Compound  Space group  System  Theory  Remark  Result
the gas-phase dissociative ionization e⁻ + BMe(OMe)2 → BMe(OMe)⁺ + OCH3 + 2 e⁻  -  -  CCSD(T)//ωB97X-D3(BJ)  not checked against measurements  thermodynamic threshold (T = 0 K) 11.52 eV
3C-SiC  F-43m  Fe on C's site, charge +1, 1 unpaired electron, Fe relaxed off the site, like an interstitial beside a vacancy, no free-carrier scattering, 1e20 defects/cm³  r2SCAN + T-matrix and Boltzmann transport  this method missed its lab check on dopants that give free carriers; the defect's scattering is probably a little low; leaves out scattering by the defect's spin or reorientation; may not be converged in the phonon mesh  LTC at 300 K with a 20 nm boundary MFP 26.3 W m⁻¹ K⁻¹; LTC at 300 K with a 100 nm boundary MFP 50.0 W m⁻¹ K⁻¹; LTC at 300 K with a 1000 nm boundary MFP 74.4 W m⁻¹ K⁻¹